Simulation summary

Ta2Cr2AlC3 (P63/mmc), -1% equibiaxial strain in (0001) / MGGAC / magnetization M 0.38 μ_B/atom
Co2GeSi (Pmma) / r²SCAN / magnetization M 0.39 μ_B/atom
Ni2Cu (Immm) / PBEsol+SOC / magnetization M 0.29 μ_B/atom
FeIn12 (Im-3) / r²SCAN / magnetization M 0.21 μ_B/atom
Ti4Mn3Pd (P4/mmm), +1.6% strain along [110], no Poisson relaxation / GGA-PBEsol / magnetization M 0.06 μ_B/atom
UCo6Ge6 (P6/mmm) / HSE / magnetization M 0.29 μ_B/atom
TaTiCo10 (Pmmm) / GGA-PBEsol / magnetization M 0.82 μ_B/atom
LiFeSe2 (I41/amd) / GGA-PBEsol / magnetization M 0.64 μ_B/atom
CoPd (Pmma), +3% biaxial strain in (001), no Poisson relaxation / PBEsol+SOC / magnetization M 1.13 μ_B/atom; vs experiment: unstrained CoPd (phase not stated): saturation moment per atom = 1.16 μB
ScBi2FeO6 (R-3) / LDA+U / magnetization M 0.50 μ_B/atom
FePdNi6 (P4/mmm) / WC / magnetization M 0.83 μ_B/atom
Mn5B2 (C2/c) / HSE12s / magnetization M 2.83 μ_B/atom